Crystal & Symmetry & Case & Functional & Remark & Result \\
\hline
stannite Cu2ZnGeSe4 & I-42m & As substituting for Cu, 1 in 8 & GGA-PBEsol & - & calculated gap between the highest occupied and lowest unoccupied levels 0.000 eV \\
Rh$_2$RuTa & Cmcm & - & HSE & - & enthalpy of formation -0.6 eV per atom \\
L12 Mn$_3$Sb & - & - & r2SCAN+rVV10 & - & net spin moment 2.8 μB per atom \\
Ni7Zn3 & C2/m & - & GGA-PBEsol & - & lowest ω$_{opt}$(Γ) (< 0 if imaginary) 103.6 cm⁻¹ \\
SnCo$_2$Mn & P4/mmm & neutral Sn antisite on the Mn site, 32-atom supercell, referenced to the pure elements & PET-OMat-S (machine-learned potential) & - & ΔE$_f$ 0.5 eV \\
ordered Ga$_{0.75}$Al$_{0.25}$P$_{0.75}$Sb$_{0.25}$ & P3m1 & Ni replacing Ga (site 2 of 6), 1 out of 18 & r²SCAN & doubtful & net spin magnetic moment per cell 1 μ_B \\
PtHf$_4$Se$_6$Te$_4$ & P3m1 & - & rVV10 & - & average DOS within approximately ±0.4 eV of the Fermi level 0.236 states/eV per atom \\
Rh$_4$MnHf$_5$ & P4/mmm & - & HSE & doubtful & average DOS within approximately ±0.2 eV of the Fermi level 0.669 states/eV per atom \\
TaZrScO$_6$ & P4$_2$nm & neutral Sc antisite on the Zr site, 36-atom supercell, referenced to the pure elements & r2SCAN+rVV10 & doubtful: it includes the strain energy of another functional's geometry & ΔE$_f$ 2.5 eV \\
NbCaBa$_2$O$_6$ & C2/m & (010)-oriented surface, film thickness 8.9 Å & r²SCAN & - & surface energy γ 1.1 J m⁻² \\
AgYMg$_4$ & Pmma & (001)-oriented surface, film thickness 22.9 Å & HSE & - & average DOS within approximately ±0.2 eV of the Fermi level 0.476 states/eV per atom \\
Al$_2$Ga$_3$N$_2$As$_3$ & Cm & Hg replacing Al (next to 2 N), 1 out of 8 & GAM & doubtful: it includes the strain energy of another functional's geometry & energy of substitution 1.1 eV \\
TiRu3Al2 & P4/mmm & - & SevenNet-l3i5 (machine-learned potential) & - & c$_{44}$ 65.70 GPa; Hill-averaged Poisson ratio 0.352; aggregate compressional wave velocity V$_P$ 6.498 km s⁻¹; transverse elastic wave velocity in the polycrystal 3.104 km s⁻¹; elastic-constant Debye temperature T$_D$ 430.6 K \\
TiNi9Zn2 & P4/mmm & neutral Ni vacancy (site 2 of 4), 48-atom cell & GGA-PBEsol & - & average DOS within approximately ±0.4 eV of the Fermi level 1.103 states/eV per atom; spin polarisation in the vicinity of the Fermi level -26.95 %; net spin magnetic moment per cell 8.47 μ_B; largest on-site spin moment 0.498 μ_B \\
ordered In$_{0.4}$Al$_{0.6}$P$_{0.6}$Sb$_{0.4}$ & R3m & (11$\bar{2}$0)-oriented surface, film thickness 6.2 Å & HISS & - & valence band maximum below the vacuum level 5.6 eV \\
NiV2O6 & C2/c & neutral O interstitial, 36-atom cell & DD-r2SCANH & - & calculated largest eigenvalue gap in the neighborhood of the Fermi level 3.618 eV; calculated gap between the highest occupied and lowest unoccupied levels 3.618 eV; net spin magnetic moment per cell 8 μ_B; largest on-site spin moment 1.772 μ_B \\
TiCu4ZnAl2 & P4/mmm & - & r²SCAN & - & lattice parameter a 4.009 Å; unit cell dimension c 6.545 Å \\
Sn$_5$Mg$_3$O$_8$ & Cmm2 & nanosheet, 2-layer slab & HSE06+D3 & - & calculated E$_g$ (direct) 1.946 eV \\
tristrontium silicate & P4/ncc & H replacing O (5-fold site), 1 out of 20 & GGA-PBEsol & doubtful & energy of substitution 6.1 eV \\
AgHgPS4 & Pc & Sb substituting for S (site 1 of 4), 1 in 16 & DFT-LDA & - & net spin magnetic moment per cell 1 μ_B; largest on-site spin moment 0.567 μ_B \\
Y2Co2In & C2/c & - & MACE-MPA-0 (machine-learned potential) & - & enthalpy of formation -0.3 eV per atom \\
ordered Sr$_{0.5}$Ca$_{0.5}$UO$_4$ & P2/m & - & r²SCAN & doubtful & conduction-band effective mass 3.42 mₑ \\
Hf1 S2 Se2 Ta1 & Cm & - & optB88-vdW & - & average DOS within approximately ±0.4 eV of the Fermi level 0.342 states/eV per atom \\
AgAuCl4 & - & Hg substituting for Ag in a sheet, 1 in 6 & GAM & - & work function φ 6.0 eV \\